{"formula": "InGaZnO4", "sg": "P2/m", "case": "Si on Ga's site next to a vacancy of Zn, Ga and Zn ordered in rows, charge 0, spin 1/2, about C1 symmetry", "xc": "DD-PBE0 on HSE06 geometries", "remark": "this charge is never the stable one", "total spin population on the Ga atoms [electrons]": -0.01, "total spin population on the In atoms [electrons]": 0.00, "total spin population on the O atoms [electrons]": 1.01, "total spin population on the Si atoms [electrons]": 0.00, "total spin population on the Zn atoms [electrons]": 0.01}